{"formula": "PbSnBa2O6", "sg": "C2/m", "case": "uniaxial strain ∥ [100]: +1%", "xc": "PBEsol+D3(BJ)", "strain energy [meV per atom]": 0.805, "uniaxial stress (tension positive) [GPa]": 1.697}
{"formula": "Zn2SnSe4", "sg": "I-4", "xc": "OFR2", "formation energy from the elements [eV per atom]": -0.6}